Compound & Case & Method & Remark & Result \\
\hline
clean vicinal Si(001)-2×1 with rebonded SB steps & reaction SiHCl3(g) → SiCl3* + H* (dissociative adsorption) at two neighbouring rebonded atoms at a step's foot (bare Si and bare Si), surface cell area 4.73 nm² & transition-state theory on HSE06-D3(BJ)//r2SCAN+rVV10 & r2SCAN+rVV10 missed its lab check on barriers; a structure isn't fully relaxed; the steps were kept buckled, though a level form with spins is lower in some methods & log10 of the reaction rate per free site in s⁻¹ from the gas at 1 Torr and 600 °C 4.3; log10 of the reaction rate per free site in s⁻¹ from the gas at 1 Torr and 800 °C 3.8; log10 of the reaction rate per free site in s⁻¹ from the gas at 1 Torr and 1000 °C 3.6; lg(k/s⁻¹), adsorbed state → TS, at 400 °C 11.4; lg(k/s⁻¹), adsorbed state → TS, at 600 °C 11.5; lg(k/s⁻¹), adsorbed state → TS, at 800 °C 11.6 \\
amorphous SiO2 of ordinary density, built by bond switching & one CO2 molecule, at one cell's lowest site, centred 2.68 Å from the nearest atom of the undisturbed glass, closest contact C to O 2.73 Å & rev-vdW-DF2 on r2SCAN+rVV10 geometries & not checked against measurements; the glass is a bond-switching model & ΔE_sol (free gas → dissolved state, negative if exothermic) -0.41 eV \\
reaction of MoCl4 gas with 2 CH3CH2OH gas to form solid molybdenum, 2 CH3CHO(g) and 4 HCl(g) & - & ωB97M(2) with measured sublimation enthalpies & the same calculation in ωB97M-V missed its lab check & heat of reaction at 298 K (ΔH) 1.13 eV \\
In- and Ta-codoped o-Hf0.5Zr0.5O2 (Pca2₁), In at 6.25% and Ta at 6.25% of the cation sublattice & zero stress, single Hf14Zr14In2Ta2O64 SQS cell, homogeneous polarization switching with polar and spacer layers interchanged & DFT-PBEsol & not checked against measurements & E_reversed − E_initial (dopants fixed in place) 0.5 meV per formula unit; spontaneous polarization P_s (half the switched charge along c) 54.1 μC/cm2 \\